With RPBE, we obtain for Ta_Fe at the 1/2⟨111⟩ screw dislocation in cubic Fe (Im-3m) (b = 1/2⟨111⟩, ξ ∥ ⟨111⟩, defect repeated periodically every 7.4 Å along the line) a Ta nearest-neighbour distance at the dislocation core of 2.52 Å, a Loewdin partial charge of the tantalum atom at the dislocation core of -0.20 e, a distance of the lowest-energy site from the dislocation core centre of 5.1 Å and a Voronoi excess volume of its most favourable core site before segregation of 1.8 %.